Computed values

With RPBE ΔSCF on r²SCAN+rVV10 geometries, we obtain for a surface Pd atom (bonded to 9 Pd, and to C of the adsorbate; level with the adsorbate-free surface's top heavy atom; Pd-Pd 2.76 to 2.79 Å, Pd-adsorbate C 2.22 Å) beside intact adsorbed Ru(EtCp)2 on clean Pd(111) (coverage 0.95 per nm²) (remark: its lab check passed, but had no case like this; partly dissociated, with a bond stretched by over 18%) a Pd 3d5/2 binding energy (referenced to the Fermi level, calibrated to one measured line) of 335.26 eV and a ΔE$_B$(Pd 3d5/2) relative to the substrate line of 0.18 eV.